According to rMS-RPBEl, the (101) Br2 Cl4 Cs2 Ir1 surface (I4/mmm) (11.9 Å thick film) (remark: doubtful: it includes the strain energy of another functional's geometry) has a surface energy per unit area of 0.0 J/m^2.